reaction Rh(MeCp)(chd)* → Rh(MeCp)* + chd* on Rh(111) precovered with 7.6 O per nm², 1.57 nm² cell, chd: 1,3-cyclohexadiene by optB88-vdW//rev-vdW-DF2 (remark: the same calculation in rev-vdW-DF2 missed its lab check on clean surfaces' barriers; the layer has a lower arrangement that the search missed; the search may have missed a lower arrangement of the layer; any barrier to entering the layer is left out; DFT didn't follow the whole path) => saddle-point energy with respect to the gaseous reactant -0.77 eV
reaction Co(iPr-amd)2* → Co(CH3CH(CH2)NC(CH3)NCH(CH3)CH3)(iPr-amd)* + H* on Co/Si-terminated CoSi(100) precovered with 5.1 Cl per nm², 1.56 nm² cell, iPr-amd: N,N'-diisopropylacetamidinate by optB88-vdW//rev-vdW-DF2 (remark: the same calculation in rev-vdW-DF2 missed its lab check on clean surfaces' barriers; the surface itself rearranges; the layer rearranges into a higher form than its reference, and a lower one may exist) => saddle-point energy with respect to the gaseous reactant -0.61 eV
reaction Mo((CH3)3CN)2Cl2* → Mo(CH3C(CH2)(CH3)N)((CH3)3CN)Cl2* + H* on Mo(110) precovered with 2.3 (CH3)3CN per nm², supercell area of 1.75 nm² by rev-vdW-DF2 (remark: this method missed its lab check on clean surfaces' barriers) => saddle-point energy with respect to the gaseous reactant -2.76 eV, ETS(covered) − ETS(clean), both relative to the gas phase 2.07 eV
*CH₃CH₂OH → *CH₃CHOH + *H on PF₃*-precovered Ir(111), 2.9 PF₃* nm⁻², supercell area of 1.03 nm² by r²SCAN+rVV10//rev-vdW-DF2 (remark: the same calculation in rev-vdW-DF2 missed its lab check on clean surfaces' barriers; any barrier to entering the layer is left out) => saddle-point energy with respect to the gaseous reactant -0.32 eV